When SiH₃(NiPr₂) on clean α-Al₂O₃(0001) (coverage 0.73 per nm², reacted: split into SiC6H16N (on Al and O) and H (on Al), 1 Si-H bond opened) is calculated with HSE06-D3//r²SCAN+rVV10 (remark: not checked against measurements; other products may be lower), the reactive adsorption energy from the gas (negative if exothermic) is -2.38 eV.
We ran rev-vdW-DF2//r²SCAN+rVV10 on AlMe3 adsorbed on GaN(10-10), with one F on each top Ga and one H on each top N (coverage 1.01 per nm², reacted: split into AlC2H6F (with F from the surface, on F) and CH3 (on Ga), 1 Al-C bond opened) (remark: not checked against measurements; counts from the monomer, though the vapour can be largely dimers; other products may be lower) and found that its reactive adsorption energy from the gas (negative if exothermic) is -2.49 eV.
We ran ωB97M-V//r²SCAN+rVV10 on ZrCp(NMe2)3 adsorbed on β-Si3N4(0001) with 6.0 OH and 6.0 NH per nm² (coverage 0.67 per nm², reacted: ZrC11H24N3 (with H from the surface, on O)) (remark: not checked against measurements; the surface is metastable, as it has a lower form; other products may be lower) and found that its reactive adsorption energy from the gas (negative if exothermic) is -1.78 eV.
When SiH₄ on chlorinated rutile TiO₂(110) (2.6 terminal Cl and 2.6 bridging Cl per nm²) (coverage 0.87 per nm², reacted: split into SiH2Cl (with Cl from the surface, on O) and H2 (unbound), 2 Si-H bonds opened and 1 H-H bond formed) is calculated with rev-vdW-DF2//r²SCAN+rVV10 (remark: not checked against measurements; depends on the slab's thickness; other products may be lower), the reactive adsorption energy from the gas (negative if exothermic) is -1.56 eV.
We ran r²SCAN+rVV10 on HCl on an a-Ta₂O₅ surface with an OH density of 4.7 nm⁻² (coverage 0.79 per nm², reacted: split into Cl (on Ta) and H (on O), 1 Cl-H bond opened) (remark: not checked against measurements; one small patch, and a learned potential made the glass; the surface is metastable, as it has a lower form; other products may be lower) and found that its reactive adsorption energy from the gas (negative if exothermic) is -1.37 eV.
When acetic acid adsorbed on α-cristobalite SiO2(101) with 2.4 OSiMe3 and 2.4 OH per nm² (coverage 0.61 per nm², reacted: C3H7O2 (with CH3 from the surface, on Si)) is calculated with ωB97M-V//r²SCAN+rVV10 (remark: not checked against measurements; one of several forms of this termination; other products may be lower), the reactive adsorption energy from the gas (negative if exothermic) is -1.28 eV.
When HfCl₄/fluorinated w-ZnO(101̄0) (11.9 F nm⁻²) (coverage 0.75 per nm², reacted: split into HfCl3 (on F, O and Zn) and Cl (on Zn), 1 Hf-Cl bond opened) is calculated with r²SCAN+rVV10 (remark: not checked against measurements; the surface is metastable, as it has a lower form; other products may be lower), the reactive adsorption energy from the gas (negative if exothermic) is -3.17 eV.
When adsorbed (CH3)3Ga on a bare Cu₂O(111) surface (coverage 0.81 per nm², reacted: split into GaC2H6 (on O) and CH3O (with O from the surface, unbound), 1 Ga-C bond opened) is calculated with ωB97M-V//r²SCAN+rVV10 (remark: not checked against measurements; other products may be lower), the reactive adsorption energy from the gas (negative if exothermic) is -2.10 eV.
We ran ωB97M-V//r²SCAN+rVV10 on AlMe3 adsorbed on GaAs(110), with one OH on each top Ga and one H on each top As (coverage 0.74 per nm², reacted: split into AlC2H7O (with OH from the surface, unbound) and CH3 (on Ga), 1 Al-C bond opened) (remark: not checked against measurements; counts from the monomer, though the vapour can be largely dimers; the surface is metastable, as it has a lower form; other products may be lower) and found that its reactive adsorption energy from the gas (negative if exothermic) is -2.07 eV.
We ran ωB97M-V//r²SCAN+rVV10 on SiH2(NEt2)2 adsorbed on amorphous InGaZnO4 with 6.9 OH per nm² (coverage 0.43 per nm², reacted: SiC8H23N2 (with H from the surface, on Ga and O)) (remark: not checked against measurements; one small patch, and a learned potential made the glass; the surface is metastable, as it has a lower form; other products may be lower) and found that its reactive adsorption energy from the gas (negative if exothermic) is -2.23 eV.
When HF adsorbed on bare TiN(111), ending in Ti (coverage 1.08 per nm², reacted: split into F (on Ti) and H (on Ti), 1 F-H bond opened) is calculated with RPBE (remark: the same calculation in r2SCAN+rVV10 missed its lab check; the slab's magnetism is unchecked; other products may be lower), the reactive adsorption energy from the gas (negative if exothermic) is -3.41 eV.
We ran HSE06-D3//r²SCAN+rVV10 on Hf(NMe2)4 adsorbed on Ge(100)-(2×1), with one OH and one H on each dimer, and every OH on the same side of the row (coverage 0.78 per nm², reacted: HfC8H26N4O (with H2O from the surface, on Ge and O)) (remark: not checked against measurements; other products may be lower) and found that its reactive adsorption energy from the gas (negative if exothermic) is -2.62 eV.
We ran r²SCAN+rVV10 on HCOOH adsorbed on hydroxylated monoclinic HfO2(-111), with 2.3 terminal OH, 2.3 bridging OH and 2.3 H2O per nm² (coverage 0.76 per nm², reacted: split into CHO2 (on Hf) and H (on O), 1 O-H bond opened) (remark: not checked against measurements; other products may be lower) and found that its reactive adsorption energy from the gas (negative if exothermic) is -1.76 eV.
We ran vdW-DF2 on RuCpEt(CO)2 adsorbed on bare θ-TaN(0001), ending in Ta (coverage 1.12 per nm², reacted: split into RuC7H5O2 (on Ta) and C2H5 (on Ta), 1 Ru-C bond opened) (remark: the same calculation in r2SCAN+rVV10 missed its lab check; the surface is metastable, as it has a lower form; other products may be lower) and found that its reactive adsorption energy from the gas (negative if exothermic) is -5.10 eV.
We ran vdW-DF2 on TaCl₅ on O-precovered Mo(110) (half monolayer, threefold hollows, 2×1 periodicity) (coverage 0.89 per nm², reacted: split into TaCl4 (on Mo and O) and Cl (on Mo), 1 Ta-Cl bond opened) (remark: not checked against measurements; other products may be lower) and found that its reactive adsorption energy from the gas (negative if exothermic) is -1.87 eV.
When acetic acid on the clean NiAl(110) surface (coverage 1.08 per nm², reacted: split into C2H3O (on Al and Ni) and OH (on Al and Ni), 1 C-O bond opened) is calculated with vdW-DF2 (remark: the same calculation in r2SCAN+rVV10 missed its lab check; other products may be lower), the reactive adsorption energy from the gas (negative if exothermic) is -0.91 eV.